First-principles data

We ran HSE06 on Ge1 Pt2 Zn2 (space group No. 164) and found that its calculated band gap is 0.00 eV.
We ran PBEsol+U on Mo1 N2 Zn1 (space group No. 194) and found that its lowest optical phonon at the zone centre (negative if imaginary) is 85.07 cm⁻¹.
When Al2 K2 P2 S1 (space group No. 12) is calculated with PBEsol, the transverse speed of sound in a polycrystal is 3.102 km/s and the elastic Debye temperature is 355.2 K.
When ordered PdNi2Zn0.5Cd2.5 (space group No. 139) (under 1.5 GPa pressure) is calculated with r²SCAN, the density of states within about 0.4 eV of the Fermi level is 0.390 states/eV per atom.
When cubic perovskite yttrium orthoaluminate is calculated with evGW@r2SCAN, the calculated band gap is 5.47 eV.
We ran OFR2 on C2 Co1 La1 (space group No. 38) and found that its density of states within about 0.2 eV of the Fermi level is 0.374 states/eV per atom and its mean Fermi velocity is 1.971 10⁵ m/s.
We ran r2SCAN+D3(BJ) on YZnAsS (space group R-3m) (on the lattice of YZnPS) and found that its mean distance to the nearest neighbour is 2.527 Å and its mean distance from the As site to its 4 nearest neighbours is 2.484 Å.
When Al2 In1 N1 P2 (space group No. 44) is calculated with PET-OMat-S (machine-learned potential), the lowest optical phonon at the zone centre (negative if imaginary) is 117.3 cm⁻¹, the mean lattice thermal conductivity at 300 K is 22.21 W/(m K) and the mean lattice thermal conductivity at 300 K with a single isotope of each element is 22.27 W/(m K).
When BaMg2O3 (space group Immm) (at 8 GPa) is calculated with DSH, the calculated smallest direct gap is 6.553 eV.
We ran rigid-ion Morse (force field) on thortveitite-type Sc2Ge2O7 (space group C2/m) and found that its volume is 12.6 Å³ per atom.
When CaYIrRh3 (space group R3m) is calculated with r²SCAN, the density is 9.904 g/cm³, the mean distance to the nearest neighbour is 2.798 Å, the lattice constant a is 5.314 Å, the lattice constant c is 12.95 Å, the mean distance from Ir to its 6 nearest neighbours is 2.649 Å and the mean distance from Rh to its 6 nearest neighbours is 2.654 Å.
We ran HSE06 on Lu4Ir2AgAuC2 (space group I4/mmm) and found that its density of states within about 0.2 eV of the Fermi level is 0.203 states/eV per atom.
When ordered Hf0.5Ti0.5SiO4 (space group No. 21) is calculated with r²SCAN, the lattice constant a is 5.166 Å, the lattice constant b is 9.538 Å, the lattice constant c is 5.172 Å, the density is 5.350 g/cm³, the mean distance to the nearest neighbour is 1.811 Å and the shortest distance from Hf to its first shell of neighbours is 1.994 Å.
We ran SevenNet-0 (machine-learned potential) on B8 Mg1 Ta3 (space group No. 191) and found that its lowest optical phonon at the zone centre (negative if imaginary) is 36.61 cm⁻¹.
When β-gallium(II) sulfide (under +2.25% shear between [1-100] and [11-20]) is calculated with r2SCAN+D3(BJ), the lowest optical phonon at the zone centre (negative if imaginary) is 21.23 cm⁻¹.
When Ca2 La4 N1 O1 Sn2 (space group No. 139) is calculated with WC, the formation energy is -1.41 eV per atom.